Computed values

Q: What does LDA give for the (10-10) Mg3TiRh4 surface (R-3m) (5.0 Å film)?
A: The density of electronic states g(E) within roughly 0.2 eV on either side of the Fermi level is 0.517 states/eV per atom.

Q: What does r²SCAN give for the (101) BaRuP surface (P4/nmm) (7.4 Å film)?
A: The density of electronic states g(E) within roughly 0.2 eV on either side of the Fermi level is 0.587 states/eV per atom.

Task: estimate the mBEEF result for the (110) surface of RuIr3 (P4/mmm) (9.5 Å film) (remark: doubtful).
Answer: density of electronic states g(E) within roughly 0.2 eV on either side of the Fermi level 0.982 states/eV per atom

Task: estimate the r²SCAN+SOC result for the (10-10) Ca3Au2AgIn3 surface (P-62m) (6.8 Å film) (remark: doubtful).
Answer: density of electronic states g(E) within roughly 0.2 eV on either side of the Fermi level 0.487 states/eV per atom

Q: What does PBEsol give for the (110) ZrNiCuAl surface (F-43m) (8.6 Å film)?
A: The density of electronic states g(E) within roughly 0.2 eV on either side of the Fermi level is 0.659 states/eV per atom.

Task: estimate the PBEsol result for the (11-20) PtNi3Al6 surface (P3m1) (8.1 Å film).
Answer: density of electronic states g(E) within roughly 0.2 eV on either side of the Fermi level 0.403 states/eV per atom

Task: estimate the LDA result for the (110) ordered CoGa0.5Al0.5 surface (Fm-3m) (10.0 Å film).
Answer: density of electronic states g(E) within roughly 0.2 eV on either side of the Fermi level 0.637 states/eV per atom

Q: What does HSE06 give for the (11-20) PtNi2Cu3 surface (P-6m2) (7.7 Å film)?
A: The density of electronic states g(E) within roughly 0.2 eV on either side of the Fermi level is 0.218 states/eV per atom, the degree of spin polarisation around EF is 6.74 % and the largest single-site spin moment (m_max) is 0.950 Bohr magnetons.

Q: What does HSEsol give for ordered Hf0.8Zr0.2C (I4/m)?
A: The density of electronic states g(E) within roughly 0.2 eV on either side of the Fermi level is 0.097 states/eV per atom.

Task: estimate the EV93 result for MnAu2Ag6 (C2/m).
Answer: density of electronic states g(E) within roughly 0.2 eV on either side of the Fermi level 0.332 states/eV per atom, degree of spin polarisation around EF -19.53 % and largest single-site spin moment (m_max) 4.029 Bohr magnetons

Task: estimate the LDA result for the (100) RuIrO4 surface (I4_1md) (9.5 Å film).
Answer: density of electronic states g(E) within roughly 0.2 eV on either side of the Fermi level 0.650 states/eV per atom

Q: What does PBEsol give for the (100) Sc2Ni2Si surface (Immm) (5.8 Å film)?
A: The density of electronic states g(E) within roughly 0.2 eV on either side of the Fermi level is 0.809 states/eV per atom.

Task: estimate the r²SCAN result for the (001) TaPt2 surface (Pnma) (12.8 Å film).
Answer: density of electronic states g(E) within roughly 0.2 eV on either side of the Fermi level 0.471 states/eV per atom

Task: estimate the r²SCAN result for a (100) thin film of TiNiSi2 (about 11 Å thick (on the ordered crystal's own axes), with Hf for the outermost Ti).
Answer: density of electronic states g(E) within roughly 0.2 eV on either side of the Fermi level 0.630 states/eV per atom

Q: What does BEEF-vdW give for Nb4Mn5Al (P4/mmm)?
A: The density of electronic states g(E) within roughly 0.2 eV on either side of the Fermi level is 0.822 states/eV per atom, the degree of spin polarisation around EF is -55.62 % and the largest single-site spin moment (m_max) is 0.686 Bohr magnetons.

Task: estimate the r²SCAN-L result for the (10-10) surface of Au5Cu (P-62m) (17.0 Å film).
Answer: density of electronic states g(E) within roughly 0.2 eV on either side of the Fermi level 0.284 states/eV per atom

Task: estimate the r²SCAN result for the (110) MgInSnBi surface (P4mm) (12.2 Å film).
Answer: density of electronic states g(E) within roughly 0.2 eV on either side of the Fermi level 0.438 states/eV per atom

Q: What does HSE06 give for La3Rh2In3 (P-62m)?
A: The density of electronic states g(E) within roughly 0.2 eV on either side of the Fermi level is 0.562 states/eV per atom.

Q: What does PBEsol give for the (11-20) SrNiAl2 surface (R-3m) (12.5 Å film)?
A: The density of electronic states g(E) within roughly 0.2 eV on either side of the Fermi level is 0.757 states/eV per atom.

Q: What does HSE06 give for the (11-20) ordered LaTe0.75S0.25 surface (R-3m) (10.9 Å film)?
A: The density of electronic states g(E) within roughly 0.2 eV on either side of the Fermi level is 0.588 states/eV per atom.

Q: What does LDA give for the (101) Sc2Ge surface (P4/nmm) (10.6 Å film)?
A: The density of electronic states g(E) within roughly 0.2 eV on either side of the Fermi level is 1.394 states/eV per atom.

Q: What does PBEsol give for the (001) Mg4Pt2Ga3 surface (C2/m) (10.9 Å film) (remark: doubtful)?
A: The density of electronic states g(E) within roughly 0.2 eV on either side of the Fermi level is 0.418 states/eV per atom.

Task: estimate the HISS result for ScTi2PtN (I4/mcm).
Answer: density of electronic states g(E) within roughly 0.2 eV on either side of the Fermi level 0.185 states/eV per atom

Q: What does r²SCAN give for La2WMoC3 (Cm)?
A: The density of electronic states g(E) within roughly 0.2 eV on either side of the Fermi level is 0.375 states/eV per atom.

Q: What does HSE06 give for a (10-10) thin film of Y3PtZn3Si2 (about 12 Å thick (on the ordered crystal's own axes), with Lu for the outermost Y)?
A: The density of electronic states g(E) within roughly 0.2 eV on either side of the Fermi level is 0.322 states/eV per atom.

Q: What does LDA give for ScNbRuRh (F-43m)?
A: The density of electronic states g(E) within roughly 0.2 eV on either side of the Fermi level is 0.827 states/eV per atom and the mean carrier speed at the Fermi energy is 3.162 10⁵ m/s.

Task: estimate the r²SCAN result for the (101) surface of MgSc4Ag5 (P4/mmm) (9.8 Å film).
Answer: density of electronic states g(E) within roughly 0.2 eV on either side of the Fermi level 0.823 states/eV per atom

Task: estimate the HSE06 result for the (001) surface of Ca2Pd2Au3 (C2/m) (6.4 Å film).
Answer: density of electronic states g(E) within roughly 0.2 eV on either side of the Fermi level 0.359 states/eV per atom

Task: estimate the WC result for the (10-10) surface of kotulskite (PdTe) (P63/mmc) (10.8 Å film).
Answer: density of electronic states g(E) within roughly 0.2 eV on either side of the Fermi level 0.483 states/eV per atom

Task: estimate the r²SCAN result for the (100) V3W3Mo2 surface (Immm) (6.1 Å film) (remark: doubtful: the cells may differ in a second way, such as a distortion that only some of them made, so their differences needn't come from the stated change).
Answer: density of electronic states g(E) within roughly 0.2 eV on either side of the Fermi level 0.934 states/eV per atom

Task: estimate the r²SCAN result for the (110) Zr3Fe surface (P4/mmm) (4.5 Å film).
Answer: density of electronic states g(E) within roughly 0.2 eV on either side of the Fermi level 1.062 states/eV per atom and degree of spin polarisation around EF -24.99 %

Task: estimate the r²SCAN result for a (100) thin film of Ti2Pt2In (about 7 Å thick (on the ordered crystal's own axes), with Au for the outermost Pt).
Answer: density of electronic states g(E) within roughly 0.2 eV on either side of the Fermi level 1.088 states/eV per atom